crystal & space group & theory & result \\
\hline
CaLa$_{2}$Te$_{2}$ (calcium lanthanum telluride) & No. 127 & r2SCAN+rVV10 & mean Bader charge (La) 1.10 e; mean Bader charge (Te) -1.53 e \\
Br$_{4}$LiTi & P2/m & r2SCAN+U+rVV10 & mean electron effective mass 11.00 electron masses \\
Ca$_{2}$ScIrO$_{6}$ (calcium scandium iridium oxide) & No. 14 & r²SCAN & volume 12 Å³ per atom \\
CoNi$_{5}$ intermetallic & No. 123 & r²SCAN & magnetisation 1.01 T; spin polarisation at Fermi level -73 % \\
CoNi3Pt & P21/m & r²SCAN & elastic constant (C44) 48.0 GPa; elastic constant (C55) 65.6 GPa; elastic constant (C66) 61.2 GPa; elastic constant (C15) -38.1 GPa; elastic constant (C25) 9.6 GPa; elastic constant (C35) 9.5 GPa \\
AgAuF$_{5}$ (silver gold fluoride) & No. 15 & r2SCAN+rVV10 & elastic constant (C46) -3.5 GPa \\
PtSiS & P213 & r²SCAN & volume 16 Å³ per atom \\
ZrNiIr intermetallic & No. 194 & r²SCAN & field gradient Vzz (Zr) 3.48 ×10²¹ V/m²; field gradient's asymmetry (Zr) 0.00; quadrupole coupling size (Zr) 14.8 MHz; highest NQR line (Zr) 4.44 MHz; field gradient Vzz (Ni) 3.24 ×10²¹ V/m²; field gradient's asymmetry (Ni) 0.00 \\